Calculated properties

compound, symmetry, case, functional, remark, "log₁₀ c_eq (dissolved N atoms per host atom, T = 100 °C)", "log₁₀ c_eq (dissolved N atoms per host atom, T = 400 °C)", "log₁₀ c_eq (dissolved N atoms per host atom, T = 800 °C)"
TiSi₂, No. 63, "N in an interstitial position, under 1 bar each of NH3 and H2, if no compound forms", r2SCAN meta-GGA, not checked against measurements, -23.6, -12.8, -7.6